DFT results

A loss peak (mostly the O-H stretch of weakly hydrogen-bonded OH bonded to Si; the lower in wavenumber of 2 such) in the infrared difference spectrum (after less before, reacting groups only, field normal to the surface, 20 cm-1 line width) of the step O-H* + Hf(OiPr)4 → O-Hf(OiPr)3* + iPrOH on OH-terminated α-cristobalite SiO$_2$(101) with 4.9 single Si-OH groups per nm² (simulation cell of 1.6 nm²) was studied in r2SCAN+rVV10 (remark: not checked against measurements; the product may have lower forms), where its infrared intensity lost (per cell, as that of one line of the same height) equals 47 km/mol.